First-principles data

We ran r2SCAN+rVV10 on 1-hexyne adsorbed on a-SiO2 (4.1 OH/nm²) (lateral cell area: 1.45 nm²) (remark: one patch of a glass that a learned potential made; the slab has a lower form) and found that its minimum C(molecule)–H(surface) distance is 2.22 Å and its Q_Bader(adsorbate) is 0.07 e.
When bis(ethylbenzene)molybdenum adsorbed on a full inhibitor layer of butanal (bound by butanal → C4H8O*; 0.9 per nm²) on a-Si3N4 surface bearing 4.3 NH2 groups and 4.3 NH groups per nm² (lateral cell area: 1.16 nm²) is calculated with r2SCAN+rVV10 (remark: crowded by its periodic images; one patch of a glass that a learned potential made; the slab has a lower form), the minimum C(molecule)–H(surface) distance is 2.28 Å, the height of the precursor's Mo relative to the undisturbed layer's topmost non-H atom is -1.4 Å and the Q_Bader(adsorbate) is 0.00 e.
We ran r2SCAN+rVV10 on 3-hexyne adsorbed on a-TiO2 (4.1 OH/nm²) (lateral cell area: 1.46 nm²) (remark: one patch of a glass that a learned potential made) and found that its minimum C(molecule)–H(surface) distance is 2.14 Å and its Q_Bader(adsorbate) is 0.05 e.
When 3-hexyne adsorbed on amorphous WO3 with 4.1 OH/nm² (model of the native oxide on W) (lateral cell area: 1.46 nm²) is calculated with r2SCAN+rVV10 (remark: one patch of a glass that a learned potential made), the minimum C(molecule)–H(surface) distance is 2.06 Å and the Q_Bader(adsorbate) is 0.10 e.
When (cyclopentadienyl)tris(dimethylamido)hafnium adsorbed on a full inhibitor layer of hexafluoroacetylacetone (enol) (bound by Hhfac + OH* → C5HO2F6* + H2O; 2.5 per nm²), less one molecule per cell, on amorphous HfO2 with 6.7 OH per nm² (1.19 nm² cell) is calculated with r2SCAN+rVV10 (remark: one patch of a glass that a learned potential made; the reference layer relaxed to a lower form), the minimum C(molecule)–H(surface) distance is 2.20 Å, the height of the precursor's Hf relative to the undisturbed layer's topmost non-H atom is -1.1 Å and the Q_Bader(adsorbate) is 0.07 e.
When bis(ethylcyclopentadienyl)ruthenium adsorbed on a full inhibitor layer of trimethoxy(propyl)silane (bound by Si(nPr)(OMe)3 + H* → SiC5H13O2* + CH4O; 1.6 per nm²), less one molecule per cell, on amorphous Ta2O5 with 4.7 OH per nm² (1.27 nm² cell) is calculated with r2SCAN+rVV10 (remark: one patch of a glass that a learned potential made; the slab has a lower form), the minimum C(molecule)–H(surface) distance is 2.12 Å, the height of the precursor's Ru relative to the undisturbed layer's topmost non-H atom is 1.8 Å and the Q_Bader(adsorbate) is 0.07 e.